First-principles data

- HfZr (P-6m2), +2% biaxial strain in the (0001) plane: rSCAN N(E) within ~0.2 eV of E<sub>F</sub> 0.767 states/eV per atom, average Fermi velocity 3.851 10⁵ m/s, strain energy 10.86 meV atom⁻¹, average in-plane normal stress (+ tensile, − compressive) 3.764 GPa
- La3B2C2N2 (C2/m): hybrid DFT (HSE06) N(E) within ~0.2 eV of E<sub>F</sub> 0.175 states/eV per atom
- AlFeSn (I4mm), on the lattice of FeAlGe: WC N(E) within ~0.2 eV of E<sub>F</sub> 0.464 states/eV per atom, average Fermi velocity 2.783 10⁵ m/s, DOS spin polarization near E<sub>F</sub> -25.24 %, largest atomic spin magnetic moment 0.857 Bohr magnetons
- FeCoPtMn5 (Pmm2), on the lattice of FeCoPtNi5: DFT-PBEsol (remark: doubtful) N(E) within ~0.2 eV of E<sub>F</sub> 1.060 states/eV per atom, DOS spin polarization near E<sub>F</sub> 20.15 %, largest atomic spin magnetic moment 2.041 Bohr magnetons
- AlPt<sub>3</sub> (Cmmm): hybrid DFT (HSE06) N(E) within ~0.2 eV of E<sub>F</sub> 0.277 states/eV per atom, average Fermi velocity 6.904 10⁵ m/s
- MoNb<sub>5</sub>Pt<sub>4</sub> (P4/mmm): DFT (r2SCAN) N(E) within ~0.2 eV of E<sub>F</sub> 0.942 states/eV per atom
- Ag (Fm-3m): WC N(E) within ~0.2 eV of E<sub>F</sub> 0.270 states/eV per atom, average Fermi velocity 14.02 10⁵ m/s
- Hg<sub>2</sub>Pb<sub>2</sub>Se<sub>5</sub>Sn (I4/mmm), at 4 GPa: DFT (LDA) N(E) within ~0.2 eV of E<sub>F</sub> 0.201 states/eV per atom
- Ta2WTe3S3 (Cm): r2SCAN+D3(BJ) N(E) within ~0.2 eV of E<sub>F</sub> 0.226 states/eV per atom
- A15 V3Sn (Pm-3n), -1.2% uniaxial strain along [111]: BEEF-vdW N(E) within ~0.2 eV of E<sub>F</sub> 1.634 states/eV per atom, strain energy -0.129 meV atom⁻¹, applied uniaxial stress (σ > 0 for tension) 0.047 GPa
- Ga4NAs2P (R3m), at 2.5 GPa: revTPSS N(E) within ~0.2 eV of E<sub>F</sub> 0.061 states/eV per atom
- Pt<sub>5</sub>Yb (Cm), +2% biaxial strain in the (001) plane, other dimensions held: DFT (r2SCAN) N(E) within ~0.2 eV of E<sub>F</sub> 0.803 states/eV per atom
- Nb<sub>3</sub>Si<sub>2</sub> (P4/mbm): DFT (r2SCAN) N(E) within ~0.2 eV of E<sub>F</sub> 0.639 states/eV per atom
- MnAlB (Cmmm), on the lattice of MnGaB: DFT (r2SCAN) N(E) within ~0.2 eV of E<sub>F</sub> 0.373 states/eV per atom
- CuK<sub>2</sub>Na<sub>2</sub>PdS<sub>4</sub> (Cm): hybrid DFT (HSE06) N(E) within ~0.2 eV of E<sub>F</sub> 0.230 states/eV per atom
- NiPdPt<sub>2</sub>Zr<sub>4</sub> (Pm), +1.6% biaxial strain in the (001) plane: DFT-PBEsol N(E) within ~0.2 eV of E<sub>F</sub> 0.798 states/eV per atom, strain energy 4.429 meV atom⁻¹, average in-plane normal stress (+ tensile, − compressive) 2.376 GPa
- ε-tungsten hemicarbide, +0.8% uniaxial strain along [0001]: hybrid DFT (HSE06) N(E) within ~0.2 eV of E<sub>F</sub> 0.439 states/eV per atom
- TiPt2Al5 (P2/m): DFT (r2SCAN) N(E) within ~0.2 eV of E<sub>F</sub> 0.487 states/eV per atom
- Au<sub>4</sub>Li (Immm): DFT-PBEsol N(E) within ~0.2 eV of E<sub>F</sub> 0.281 states/eV per atom, Hill shear modulus 28.89 GPa, VRH Young's modulus 80.83 GPa, Poisson's ratio (Voigt–Reuss–Hill average) 0.399, aggregate compressional wave velocity V<sub>P</sub> 3.262 km/s, polycrystalline transverse sound velocity 1.338 km/s
- AuCd<sub>4</sub> (I4/mmm): vdW-DF-C09 N(E) within ~0.2 eV of E<sub>F</sub> 0.368 states/eV per atom
- Cr<sub>3</sub>Ge<sub>2</sub>Mo<sub>3</sub> (R32): DFT (r2SCAN) N(E) within ~0.2 eV of E<sub>F</sub> 0.643 states/eV per atom
- TiMo5 (P-3m1): rev-vdW-DF2 N(E) within ~0.2 eV of E<sub>F</sub> 0.540 states/eV per atom
- CrN<sub>4</sub>V<sub>2</sub>W (P-6m2): SOGGA N(E) within ~0.2 eV of E<sub>F</sub> 0.530 states/eV per atom
- CoPt<sub>5</sub> (Cmmm): WC N(E) within ~0.2 eV of E<sub>F</sub> 1.293 states/eV per atom, DOS spin polarization near E<sub>F</sub> -31.99 %, largest atomic spin magnetic moment 2.124 Bohr magnetons